compound, space group, theory, remark, result
monoclinic MnNbS4, No. 10, r2SCAN+rVV10, -, magnetic moment 0.6 μB per atom
orthorhombic AgCoPdO4, No. 74, r2SCAN+U, -, elastic constant (C44) 60.0 GPa; elastic constant (C55) 49.9 GPa; elastic constant (C66) 31.7 GPa
monoclinic C11H10O3N2S, No. 8, r2SCAN+rVV10, -, hole mass (at 14° from the normal to the bc plane) 3.9 m_e; hole mass (along b) 8.3 m_e; hole mass (at 14° from c) 20 m_e
tetragonal ordered Cs0.8K0.2I, No. 139, r2SCAN+rVV10 shifted to the HSE06 gap, -, onset of direct absorption at 1 per μm 4.91 eV; calculated onset above band gap 0.02 eV; onset of direct absorption at 10 per μm 5.38 eV; direct absorption at 589 nm 0.00 per μm; efficiency of an ideal solar cell 0.5 μm thick by direct absorption 0.0 %
SrCaPd5As2, P4/mmm, DFT (r2SCAN), -, absorption of a small sphere in water (400 to 700 nm) 24 μm²/μm³; absorption of a small sphere in water (700 to 1350 nm) 8.2 μm²/μm³
monoclinic C2H6F3NOSi, No. 14, hybrid DFT (HSE06), -, calculated least direct gap 7.58 eV; calculated band gap with spin-orbit coupling 7.55 eV
tetragonal CuAu2Zn, No. 123, DFT (r2SCAN), "metallic, and in good metals electrons carry most of the heat", bulk over shear modulus 5.41; longitudinal sound speed 3.56 km/s; transverse sound speed 1.37 km/s; mean sound speed 1.56 km/s; Debye temperature 188 K; minimum lattice thermal conductivity 0.58 W/(m K)
Pm6UO12, R-3, DFT (r2SCAN), -, electron density of states mass 21 m_e; effective density of conduction states at 300 K 2.5e+21 per cm³; distance to the next conduction band 0.71 eV; hole mass 4.0 m_e; hole density of states mass 14 m_e; effective density of valence states at 300 K 1.4e+21 per cm³
rhombohedral HgSn4Se8, No. 166, r2SCAN+rVV10, -, resistivity times mean free path along worst axis 47.6 ×10⁻¹⁶ Ω m²
Rh3Pd2B2, C2/m, DFT (r2SCAN), -, "electrons per atom (filled shells, Rh 4d) 8.2; band centre from the Fermi level (filled shells, Rh 4d) -2.92 eV; electrons per atom (filled shells, Pd 4d) 9.2; band centre from the Fermi level (filled shells, Pd 4d) -3.07 eV; electrons per atom (filled shells, B 2p) 2.3; band centre from the Fermi level (filled shells, B 2p) -4.79 eV"
PaCo2Ni, P4/mmm, DFT (r2SCAN), -, interband ε2 (3 eV) 32; interband ε2 (5 eV) 13
orthorhombic Rb5ScO4, No. 59, DFT (r2SCAN), -, mean Bader charge (Rb) 0.79 e; mean Bader charge (Sc) 1.94 e; mean Bader charge (O) -1.48 e
YAlGe, I4/mmm, DFT (r2SCAN), -, permittivity at 633 nm (ε1) 1.9; permittivity at 633 nm (ε2) 20
orthorhombic Y4Ti2Nb2O15, No. 44, DFT (r2SCAN), -, volume 12 Å³ per atom
orthorhombic Rb5AsS4F2, No. 38, r2SCAN+rVV10 shifted to the HSE06 gap, -, onset of direct absorption at 1 per μm 3.59 eV; calculated onset above band gap 0.39 eV; onset of direct absorption at 10 per μm 4.25 eV; direct absorption at 589 nm 0.00 per μm; efficiency of an ideal solar cell 0.5 μm thick by direct absorption 1.0 %
monoclinic Ni5As4, No. 12, DFT (r2SCAN), -, reflectance (450 nm) 49 %; reflectance (550 nm) 56 %; reflectance (633 nm) 61 %; reflectance (650 nm) 61 %
Ba2ZnIn4Al3, P-4m2, DFT (r2SCAN), -, mean Bader basin volume (Ba) 28.2 Å³; mean Bader basin volume (Zn) 21.4 Å³; mean Bader basin volume (In) 31.1 Å³; mean Bader basin volume (Al) 20.5 Å³
BaMg2Si2, P4/nmm, DFT (r2SCAN), -, mean Bader basin volume (Ba) 27.6 Å³; mean Bader basin volume (Mg) 7.4 Å³; mean Bader basin volume (Si) 39.0 Å³
tetragonal La2Pt4CuSb3, No. 115, DFT (r2SCAN), -, "electrons per atom (filled shells, La 5d) 2.2; band centre from the Fermi level (filled shells, La 5d) -2.66 eV; electrons per atom (filled shells, La 4f) 0.2; band centre from the Fermi level (filled shells, La 4f) -2.01 eV; electrons per atom (filled shells, Pt 5d) 9.1; band centre from the Fermi level (filled shells, Pt 5d) -3.62 eV"
orthorhombic VPd3Pt2, No. 65, DFT (r2SCAN), -, magnetisation 0.18 T; spin polarisation at Fermi level 49 %
KScCrCl6, C2/c, r2SCAN+U+rVV10, -, electron density of states mass 14 m_e; effective density of conduction states at 300 K 1.3e+21 per cm³; distance to the next conduction band of its spin 0.00 eV; distance to the conduction bottom of the other spin 0.50 eV; hole mass 48 m_e; hole density of states mass 11 m_e
hexagonal Sc2RuGa3, No. 194, DFT (r2SCAN), -, unscreened plasma energy of free electrons 2.24 eV; least unscreened plasma energy over polarisations 2.13 eV; lowest plasmon 15.65 eV; sunlight absorbed by an opaque piece 46 %; daylight through a 10 nm film 21 %; width of hyperbolic range 0.00 eV
tetragonal CaCu2O2, No. 141, DFT (r2SCAN), -, quadrupole coupling size (Cu) 50.7 MHz; highest NQR line (Cu) 26.3 MHz; field gradient Vzz (O) -2.86 ×10²¹ V/m²; field gradient's asymmetry (O) 0.20; quadrupole coupling size (O) 1.77 MHz; highest NQR line (O) 0.527 MHz
hexagonal Mn2CuZn6, No. 191, DFT (r2SCAN), -, bulk modulus 101 GPa